Simulation summary

We ran r2SCAN+rVV10//rev-vdW-DF2 on the reaction SiI2OH* → SiI2* + OH* on Si-terminated tetragonal MoSi2(112) (remark: the same calculation in rev-vdW-DF2 missed its lab check; the saddle is mainly another motion than the bond's breaking) and found that its activation energy (Ea) relative to the adsorbed reactant state is 0.18 eV.